{"compound": "amorphous Al80Si20 oxynitride with 34% N", "method": "DFT-r2SCAN", "remark": "a learned potential made the glass", "εs": 8.54}
{"compound": "non-crystalline SiO2–ZnO–Al2O3 (71.7 mol% SiO2, 19.6 mol% ZnO, 8.7 mol% Al2O3)", "method": "DFT-r2SCAN", "remark": "a learned potential made the glass", "εs": 5.54}
{"compound": "amorphous C50Si50 at 2.694 g/cm³", "method": "DFT-r2SCAN", "remark": "a learned potential made the glass", "εs": 14.0}
{"compound": "non-crystalline Te44Se33Ge23", "method": "DFT-r2SCAN", "remark": "a learned potential made the glass", "εs": 17.0}